Calculated properties

TaFe₅ in Cmmm, No. 65 / r2SCAN / saturation magnetisation μ_0M_s: 1.67 T / P(EF): -11 %
MoMnNi₁₄ in P4/mmm, No. 123 / r2SCAN / saturation magnetisation μ_0M_s: 0.76 T / P(EF): -66 %